DFT results

Q: What does PBEsol+DMFT give for Co substituting for Ta (site 1 of 2) in BiTaO4 (space group P-1) (1 in 4)?
A: The largest lasting moment of a d shell in the paramagnet is 1.941 μB and the largest instantaneous moment of a d shell is 2.309 μB.

Q: What does PBEsol+DMFT give for orthorhombic Mn₃TiLa₂B₄ (space group C222)?
A: The largest lasting moment of a d shell in the paramagnet is 0.843 μB, the largest instantaneous moment of a d shell is 2.107 μB and the mass enhancement of the quasiparticles is 1.640.

Task: estimate the PBEsol+DMFT result for Cl substituting for N (site 1 of 2) in Ti4AuN3 (space group P63/mmc) (16.7% Cl).
Answer: largest lasting moment of a d shell in the paramagnet 0.229 μB and largest instantaneous moment of a d shell 1.572 μB

Q: What does PBEsol+DMFT give for Mo substituting for Hf in Hf2AlGe4 (space group P-4m2) (1 in 8)?
A: The largest lasting moment of a d shell in the paramagnet is 0.086 μB and the largest instantaneous moment of a d shell is 1.775 μB.